## InGaZnO4 in the amorphous phase, O atom (bonded to 2 Ga and 1 Zn; 3.48 Å from the defect) at an O vacancy (charge +2; the missing O was bonded to 2 In, 1 Ga and 1 Zn; nearest metals Zn at 2.5 Å, In at 2.5 Å, Ga at 2.7 Å, In at 2.8 Å and Zn at 3.1 Å)
LAK on r2SCAN geometries results
remark: such values missed their lab check; a learned potential made the glass
C_Q(¹⁷O): 5.19 MHz